Simulation summary

| Crystal | Space group | Case | Theory | Remark | Result |
|---|---|---|---|---|---|
| Ir | Fm-3m | randomly placed P atoms on Ir sites, 12.0 per 100 lattice sites | DFT (PBEsol) | many defects may have changed form on relaxing; not fully relaxed | shortest distance from P to the nearest P 2.81 Å; shortest distance from P to the nearest Ir 2.21 Å; shortest distance from Ir to the nearest Ir 2.55 Å |
| aqueous-phase attack of the HF<sub>2</sub>⁻ ion that cleaves the Si–N bond of Si(NH<sub>2</sub>)F<sub>2</sub>-NHSiH<sub>3</sub> (a cluster representing silicon nitride) | - | 3 further explicit waters, etchant at 1 mol/L, associative path | r²SCAN-D4/SMD//B3LYP-D4 | this method missed its lab check; the change with temperature is unreliable; ωB97M-V's Si-N barriers are far below those from measured etch rates | log10 of the Eyring rate per bond in s⁻¹ (80 °C, 1 mol/L of etchant) 7.4 |
| substitutional Zn on one Al site 5.8 Å below the Al-terminated RuAl(100) surface | - | - | rev-vdW-DF2 | this method missed its lab check on pure metals | substitution energy (Zn taken from solid Zn, Al returned to solid Al) 1.70 eV |
| gaseous VMe | - | name: methylvanadium | ωB97M-V without VV10//ωB97X-D3(BJ) | - | dipole moment 2.15 D |
| rock-salt SnAs | Fm-3m | - | RPBE | not checked against measurements | squared Drude plasma energy 70.3 eV² |
| reduced-density amorphous InGaZnO<sub>4</sub> (ρ = 5.24 g cm⁻³) | - | Zn atom (bonded to 4 O; to 5 O without the defect; 2.43 Å from the defect) at an O vacancy (charge 0; the missing O was bonded to 1 In, 1 Ga and 2 Zn; nearest metals Ga at 1.5 Å, In at 1.9 Å, Zn at 2.4 Å, Zn at 2.5 Å and Zn at 3.6 Å) | r2SCAN meta-GGA | such values missed their lab check; a learned potential made the glass | quadrupole coupling C_Q of ⁶⁷Zn -20.1 MHz; field-gradient asymmetry η 0.42 |
| polar Pca2₁ phase of Hf<sub>0.5</sub>Zr<sub>0.5</sub>O<sub>2</sub> with 12.5 cat.% In and compensating vacancies on 3.12% of O sites | - | stress-free, one quasi-random Hf14Zr14In4O62 cell, single domain, axis 1 the long one and 3 along the polarization as counted from fluorite | r²SCAN+rVV10 | functionals disagree widely | clamped-ion piezoelectric constant e33 0.50 C/m²; internal-strain part of the piezoelectric constant e33 -0.95 C/m² |
| oxygen atom at a regular site near the amorphous HfO<sub>2</sub>/amorphous InGaZnO<sub>4</sub> interface | - | 1.8 Å into the amorphous HfO2 from interface 1, total charge +1, reaction: O-H → H on another O, sought towards the channel's middle | r2SCAN meta-GGA | one path at one site in one model; only H's modes are counted; not checked against measurements | zero-point correction to the forward barrier (with hydrogen) -0.145 eV; zero-point correction to the forward barrier (with deuterium) -0.102 eV; zero-point correction to the reverse barrier (with hydrogen) -0.146 eV; zero-point correction to the reverse barrier (with deuterium) -0.104 eV; zero-point correction to the reaction energy (with hydrogen) 0.002 eV; zero-point correction to the reaction energy (with deuterium) 0.001 eV |